First-principles data

ordered AlP₀.₅As₀.₂₅Sb₀.₂₅ (space group Pmm2, orthorhombic) by PBE0@PBE => theoretical minimum direct band gap 2.001 eV
ordered Ge₀.₅Si₂.₅N₄ (space group Pm, monoclinic), biaxial ε∥ = -2%, (001) plane by mBJ => theoretical minimum direct band gap 5.692 eV
Zn2SSe (space group P-4m2), +2.4% uniaxial strain along [001] by PBE0@PBE => theoretical minimum direct band gap 3.178 eV
zinc-blende CdTe (space group F-43m), +3.6% uniaxial strain along [001], other dimensions held by B3LYP+D3(BJ) => theoretical minimum direct band gap 1.711 eV; vs measured: unstrained CdTe (F-43m): band gap = 1.49 eV (300 K)
ordered In₀.₂₅Ga₀.₂₅Al₀.₅P (space group R3m, rhombohedral) by LDA => theoretical minimum direct band gap 1.172 eV
ordered In₀.₂₅Al₀.₇₅N (space group Pm, monoclinic) by PBE => theoretical minimum direct band gap 2.001 eV
Cs₂SiSe₃ (space group C2/m, monoclinic), under +1.8% shear between [001] and [010] by PBEsol => theoretical minimum direct band gap 2.237 eV
CaCNSb (space group R3m, rhombohedral), under 0.5 GPa pressure by PBEsol => theoretical minimum direct band gap 0.640 eV